GGA-PBEsol run on trigonal Ru3Rh2Pt [P3m1] finished: elastic tensor component C33 = 595.5 GPa, elastic tensor component C44 = 151.6 GPa, directionally averaged bare plasma frequency = 7.434 eV, basal-plane Drude plasma energy ħω_p = 8.179 eV, Drude plasma energy ħω_p along the c axis = 5.656 eV, direction-averaged resistivity scaling figure of merit (ρ0λ) = 4.903 10⁻¹⁶ Ω m²
PET-OMat-S (machine-learned potential) run on monoclinic Sc3Co6AlIn2 [C2/m] finished: enthalpy of formation = -0.3 eV per atom